DFT results

Task: estimate the r²SCAN result for Ba10SrCa6 [C2/m, No. 12].
Answer: density 2.84 g/cc

Q: What does r2SCAN+U give for CeMoBO6 [P21/c, No. 14]?
A: The density is 4.98 g/cc.